First-principles data

LDA gives GeTi2O6 (C2) a hole mass (harmonic mean over directions) of 2.271 m_e.

PBE gives Li2BiNbO6 (R3) (remark: doubtful) a hole mass (harmonic mean over directions) of 2.554 m_e.

r2SCAN gives Ga5AlAs6 (R3) a hole mass (harmonic mean over directions) of 0.171 m_e.

AM05 predicts that Al2B2N3As (Pmm2) (remark: doubtful) has a hole mass (harmonic mean over directions) of 0.396 m_e.

LAK predicts that BaCaTi2O6 (P4/mmm) (cell parameters taken from BaCaHf2O6) (remark: doubtful) has a hole mass (harmonic mean over directions) of 1.370 m_e.

PBEsol predicts that CdZnSi2O6 (R3) (remark: doubtful) has a hole mass (harmonic mean over directions) of 2.027 m_e.

WC predicts that CaAl2HfO6 (Imm2) (+2.4% uniaxial strain parallel to [100]) has a hole mass (harmonic mean over directions) of 1.277 m_e.

PBEsol predicts that CsTlCl3 (Fm-3m) (-2% biaxial strain in the (001) plane) has a hole mass (harmonic mean over directions) of 0.487 m_e, an energy relative to the unstrained cell of 5.222 meV/atom and a mean in-plane stress, positive in tension of -1.123 GPa.